Computed values

At the DFT (PBEsol) level, GaAlSSe2 in Cc (-3% biaxial strain in the (001) plane) shows an elastic strain energy of 12.16 meV per atom and a ⟨σ$_{∥}$⟩ (tension positive) of -3.037 GPa.